DFT results

When B2 HfRu [Pm-3m] is calculated with DFT (r2SCAN), the interband part of Im ε(ω) at a photon energy of 0.5 eV is 21, the interband part of Im ε(ω) at a photon energy of 0.75 eV is 34, the interband part of Im ε(ω) at a photon energy of 1 eV is 25, the interband part of Im ε(ω) at a photon energy of 1.25 eV is 22, the interband part of Im ε(ω) at a photon energy of 1.5 eV is 20 and the interband part of Im ε(ω) at a photon energy of 2 eV is 24. When Au8Ag2Sc [C2/m] is calculated with DFT (r2SCAN), the interband part of Im ε(ω) at a photon energy of 3 eV is 10 and the interband part of Im ε(ω) at a photon energy of 5 eV is 5.4. We ran DFT (r2SCAN) on NbAu2 [P6/mmm] and found that its interband part of Im ε(ω) at a photon energy of 0.5 eV is 8.7, its interband part of Im ε(ω) at a photon energy of 0.75 eV is 13, its interband part of Im ε(ω) at a photon energy of 1 eV is 24, its interband part of Im ε(ω) at a photon energy of 1.25 eV is 33, its interband part of Im ε(ω) at a photon energy of 1.5 eV is 43 and its interband part of Im ε(ω) at a photon energy of 2 eV is 38. When GaPt3Ca2 [R-3m] is calculated with DFT (r2SCAN), the interband part of Im ε(ω) at a photon energy of 0.5 eV is 54, the interband part of Im ε(ω) at a photon energy of 0.75 eV is 82, the interband part of Im ε(ω) at a photon energy of 1 eV is 44, the interband part of Im ε(ω) at a photon energy of 1.25 eV is 27, the interband part of Im ε(ω) at a photon energy of 1.5 eV is 27 and the interband part of Im ε(ω) at a photon energy of 2 eV is 19. When AgBaSb2 [P4/nmm] is calculated with r²SCAN+rVV10, the interband part of Im ε(ω) at a photon energy of 0.5 eV is 44, the interband part of Im ε(ω) at a photon energy of 0.75 eV is 20, the interband part of Im ε(ω) at a photon energy of 1 eV is 11, the interband part of Im ε(ω) at a photon energy of 1.25 eV is 4.9, the interband part of Im ε(ω) at a photon energy of 1.5 eV is 3.5 and the interband part of Im ε(ω) at a photon energy of 2 eV is 3.3. When In5Pt2Ca4 [P2/m] is calculated with DFT (r2SCAN), the interband part of Im ε(ω) at a photon energy of 0.5 eV is 89, the interband part of Im ε(ω) at a photon energy of 0.75 eV is 47, the interband part of Im ε(ω) at a photon energy of 1 eV is 27, the interband part of Im ε(ω) at a photon energy of 1.25 eV is 17, the interband part of Im ε(ω) at a photon energy of 1.5 eV is 15 and the interband part of Im ε(ω) at a photon energy of 2 eV is 12. We ran DFT (r2SCAN) on Ru6NbY5 [Immm] and found that its interband part of Im ε(ω) at a photon energy of 0.5 eV is 39, its interband part of Im ε(ω) at a photon energy of 0.75 eV is 20, its interband part of Im ε(ω) at a photon energy of 1 eV is 13, its interband part of Im ε(ω) at a photon energy of 1.25 eV is 17, its interband part of Im ε(ω) at a photon energy of 1.5 eV is 16 and its interband part of Im ε(ω) at a photon energy of 2 eV is 17. We ran DFT (r2SCAN) on SrMg2Cu [Cmcm] and found that its interband part of Im ε(ω) at a photon energy of 3 eV is 5.0 and its interband part of Im ε(ω) at a photon energy of 5 eV is 2.4. We ran r²SCAN+rVV10 on IrTiTe4 [P2/m] and found that its interband part of Im ε(ω) at a photon energy of 0.5 eV is 9.6, its interband part of Im ε(ω) at a photon energy of 0.75 eV is 16, its interband part of Im ε(ω) at a photon energy of 1 eV is 12, its interband part of Im ε(ω) at a photon energy of 1.25 eV is 12, its interband part of Im ε(ω) at a photon energy of 1.5 eV is 14 and its interband part of Im ε(ω) at a photon energy of 2 eV is 15. When La3Cu2Zn [P4/mmm] is calculated with DFT (r2SCAN), the interband part of Im ε(ω) at a photon energy of 3 eV is 8.1 and the interband part of Im ε(ω) at a photon energy of 5 eV is 6.8. When AuBa2Se [Cmcm] is calculated with r²SCAN+rVV10, the interband part of Im ε(ω) at a photon energy of 0.5 eV is 7.4, the interband part of Im ε(ω) at a photon energy of 0.75 eV is 6.9, the interband part of Im ε(ω) at a photon energy of 1 eV is 4.6, the interband part of Im ε(ω) at a photon energy of 1.25 eV is 4.8, the interband part of Im ε(ω) at a photon energy of 1.5 eV is 3.2 and the interband part of Im ε(ω) at a photon energy of 2 eV is 2.1. We ran DFT (r2SCAN) on Rh3Te2 [P21/m] and found that its interband part of Im ε(ω) at a photon energy of 0.5 eV is 41, its interband part of Im ε(ω) at a photon energy of 0.75 eV is 36, its interband part of Im ε(ω) at a photon energy of 1 eV is 27, its interband part of Im ε(ω) at a photon energy of 1.25 eV is 32, its interband part of Im ε(ω) at a photon energy of 1.5 eV is 32 and its interband part of Im ε(ω) at a photon energy of 2 eV is 25. When ZnAu2Sr [Pnma] is calculated with DFT (r2SCAN), the interband part of Im ε(ω) at a photon energy of 3 eV is 8.6 and the interband part of Im ε(ω) at a photon energy of 5 eV is 4.7. We ran DFT (r2SCAN) on TiNiRhGe [I-4m2] and found that its interband part of Im ε(ω) at a photon energy of 0.5 eV is 30, its interband part of Im ε(ω) at a photon energy of 0.75 eV is 30, its interband part of Im ε(ω) at a photon energy of 1 eV is 29, its interband part of Im ε(ω) at a photon energy of 1.25 eV is 33, its interband part of Im ε(ω) at a photon energy of 1.5 eV is 32 and its interband part of Im ε(ω) at a photon energy of 2 eV is 25. When SnPdNb6 [Cmmm] is calculated with DFT (r2SCAN), the interband part of Im ε(ω) at a photon energy of 3 eV is 19 and the interband part of Im ε(ω) at a photon energy of 5 eV is 11. We ran DFT (r2SCAN) on GaCu12Ge3 [P4/mmm] and found that its interband part of Im ε(ω) at a photon energy of 3 eV is 8.1 and its interband part of Im ε(ω) at a photon energy of 5 eV is 7.1. We ran DFT (r2SCAN) on GaRuNiCr [F-43m] and found that its interband part of Im ε(ω) at a photon energy of 3 eV is 17 and its interband part of Im ε(ω) at a photon energy of 5 eV is 9.2. When In3Ir2La3 [P-62m] is calculated with DFT (r2SCAN), the interband part of Im ε(ω) at a photon energy of 0.5 eV is 100, the interband part of Im ε(ω) at a photon energy of 0.75 eV is 66, the interband part of Im ε(ω) at a photon energy of 1 eV is 30, the interband part of Im ε(ω) at a photon energy of 1.25 eV is 23, the interband part of Im ε(ω) at a photon energy of 1.5 eV is 27 and the interband part of Im ε(ω) at a photon energy of 2 eV is 21. When InSnSb [P63mc] is calculated with r²SCAN+rVV10, the interband part of Im ε(ω) at a photon energy of 0.5 eV is 46, the interband part of Im ε(ω) at a photon energy of 0.75 eV is 27, the interband part of Im ε(ω) at a photon energy of 1 eV is 54, the interband part of Im ε(ω) at a photon energy of 1.25 eV is 74, the interband part of Im ε(ω) at a photon energy of 1.5 eV is 64 and the interband part of Im ε(ω) at a photon energy of 2 eV is 28. We ran DFT (r2SCAN) on IrRh4Ta5 [P4/mmm] and found that its interband part of Im ε(ω) at a photon energy of 0.5 eV is 40, its interband part of Im ε(ω) at a photon energy of 0.75 eV is 23, its interband part of Im ε(ω) at a photon energy of 1 eV is 16, its interband part of Im ε(ω) at a photon energy of 1.25 eV is 13, its interband part of Im ε(ω) at a photon energy of 1.5 eV is 13 and its interband part of Im ε(ω) at a photon energy of 2 eV is 24. We ran DFT (r2SCAN) on Sc3RuPt2Ge3 [Amm2] and found that its interband part of Im ε(ω) at a photon energy of 0.5 eV is 32, its interband part of Im ε(ω) at a photon energy of 0.75 eV is 26, its interband part of Im ε(ω) at a photon energy of 1 eV is 22, its interband part of Im ε(ω) at a photon energy of 1.25 eV is 19, its interband part of Im ε(ω) at a photon energy of 1.5 eV is 16 and its interband part of Im ε(ω) at a photon energy of 2 eV is 15. When ZrLi2GeTe4 [P2/m] is calculated with r²SCAN+rVV10, the interband part of Im ε(ω) at a photon energy of 0.5 eV is 0.07, the interband part of Im ε(ω) at a photon energy of 0.75 eV is 1.7, the interband part of Im ε(ω) at a photon energy of 1 eV is 5.7, the interband part of Im ε(ω) at a photon energy of 1.25 eV is 6.7, the interband part of Im ε(ω) at a photon energy of 1.5 eV is 19 and the interband part of Im ε(ω) at a photon energy of 2 eV is 9.6. When GaLa3N [Pm-3m] is calculated with r²SCAN+rVV10, the interband part of Im ε(ω) at a photon energy of 0.5 eV is 2.9, the interband part of Im ε(ω) at a photon energy of 0.75 eV is 19, the interband part of Im ε(ω) at a photon energy of 1 eV is 20, the interband part of Im ε(ω) at a photon energy of 1.25 eV is 30, the interband part of Im ε(ω) at a photon energy of 1.5 eV is 39 and the interband part of Im ε(ω) at a photon energy of 2 eV is 17. When Ta5Nb4In2 [C2/m] is calculated with DFT (r2SCAN), the interband part of Im ε(ω) at a photon energy of 0.5 eV is 100, the interband part of Im ε(ω) at a photon energy of 0.75 eV is 66, the interband part of Im ε(ω) at a photon energy of 1 eV is 46, the interband part of Im ε(ω) at a photon energy of 1.25 eV is 31, the interband part of Im ε(ω) at a photon energy of 1.5 eV is 27 and the interband part of Im ε(ω) at a photon energy of 2 eV is 23. When Cu3Rh3Se8 [R-3m] is calculated with DFT (r2SCAN), the interband part of Im ε(ω) at a photon energy of 0.5 eV is 45, the interband part of Im ε(ω) at a photon energy of 0.75 eV is 19, the interband part of Im ε(ω) at a photon energy of 1 eV is 10, the interband part of Im ε(ω) at a photon energy of 1.25 eV is 11, the interband part of Im ε(ω) at a photon energy of 1.5 eV is 16 and the interband part of Im ε(ω) at a photon energy of 2 eV is 13. We ran DFT (r2SCAN) on AuPd2Ni [R-3m] and found that its interband part of Im ε(ω) at a photon energy of 3 eV is 11 and its interband part of Im ε(ω) at a photon energy of 5 eV is 4.7. When PtLa4S7 [C2/m] is calculated with DFT (r2SCAN), the interband part of Im ε(ω) at a photon energy of 3 eV is 2.9 and the interband part of Im ε(ω) at a photon energy of 5 eV is 8.0. We ran r²SCAN+rVV10 on Tl2GeAs2Te6 [P-3] and found that its interband part of Im ε(ω) at a photon energy of 0.5 eV is 24, its interband part of Im ε(ω) at a photon energy of 0.75 eV is 20, its interband part of Im ε(ω) at a photon energy of 1 eV is 9.5, its interband part of Im ε(ω) at a photon energy of 1.25 eV is 5.9, its interband part of Im ε(ω) at a photon energy of 1.5 eV is 5.6 and its interband part of Im ε(ω) at a photon energy of 2 eV is 12. We ran r²SCAN+U on RhNiO2 [Pmmm] and found that its interband part of Im ε(ω) at a photon energy of 3 eV is 9.0 and its interband part of Im ε(ω) at a photon energy of 5 eV is 2.8. We ran DFT (r2SCAN) on Ni10TmSi2 [P4/nmm] and found that its interband part of Im ε(ω) at a photon energy of 0.5 eV is 87, its interband part of Im ε(ω) at a photon energy of 0.75 eV is 66, its interband part of Im ε(ω) at a photon energy of 1 eV is 45, its interband part of Im ε(ω) at a photon energy of 1.25 eV is 34, its interband part of Im ε(ω) at a photon energy of 1.5 eV is 28 and its interband part of Im ε(ω) at a photon energy of 2 eV is 23. When ScIrGa [Pnma] is calculated with DFT (r2SCAN), the interband part of Im ε(ω) at a photon energy of 0.5 eV is 57, the interband part of Im ε(ω) at a photon energy of 0.75 eV is 52, the interband part of Im ε(ω) at a photon energy of 1 eV is 38, the interband part of Im ε(ω) at a photon energy of 1.25 eV is 29, the interband part of Im ε(ω) at a photon energy of 1.5 eV is 26 and the interband part of Im ε(ω) at a photon energy of 2 eV is 17. When Y3Pt5Si [Imma] is calculated with DFT (r2SCAN), the interband part of Im ε(ω) at a photon energy of 3 eV is 13 and the interband part of Im ε(ω) at a photon energy of 5 eV is 8.6.